Simulation summary

DFT-r2SCAN gives Al₇Ru₅Zn [P1̄] a density ρ of 7.20 g/cm³, a formation energy ΔEcp relative to the most competing phases of 61 meV atom⁻¹, an atomization energy per atom of 5.12 eV/atom and an electronic density of states at the Fermi level N(EF) of 0.29 per eV per atom.
DFT-r2SCAN gives the (111) facet of La₃OSi₂ [C2/c] a surface energy of 0.77 J m-2.
DFT-r2SCAN gives the (010) surface of ThSi [Cmcm] (remark: on (010), next to Th) an adsorption energy ΔE_ads of CH₄ dissociated into neighboring fragments, calculated with r2SCAN of -0.73 eV.
DFT-HSE06 predicts that K₂Te₆Zn₅ [P4̄m2] has a theoretical electronic band gap of 1.90 eV.
r2SCAN+rVV10 gives GdIn17As6Se36 [P1] (remark: the magnetic order is undecided) a largest site-resolved magnetic moment of 6.97 μB, a Js of 0.05 T and an energy advantage of parallel spin alignment over the best alternative arrangement of 0.0 meV per magnetic atom.
DFT-r2SCAN gives Al₃Be₄Ga₅O₁₆ [P1̄] an average volume per atom of 8.7 Å³ per atom.
r2SCAN+U+rVV10 gives CFeO₆SeTl [R3̄] a theoretical direct gap Eg^dir of 2.07 eV.
the study of adsorption in HSE06+D4 (starting from r2SCAN's structures) predicts that the (001) facet of Al₇Ti₃ [C2/m] has a H adsorption energy (HSE06+D4) of -0.39 eV, a N adsorption energy (HSE06+D4) of -1.39 eV and a ΔE_H* − ΔE_N* at the HSE06-D4 level of 1.00 eV.